At the LAK on r²SCAN geometries level, an O atom (bonded to 2 In and 1 Ga; 3.98 Å from the defect) at interstitial H (charge +1; as a hydroxyl; nearest metals Zn at 2.4 Å, Ga at 2.5 Å, Ga at 2.6 Å, In at 2.8 Å and In at 3.0 Å) in a-InGaZnO<sub>4</sub> (low density, 4.75 g/cc) (remark: such values missed their lab check; a learned potential made the glass; includes a lasting rearrangement of the glass) shows a quadrupole coupling C_Q of ¹⁷O of -4.73 MHz.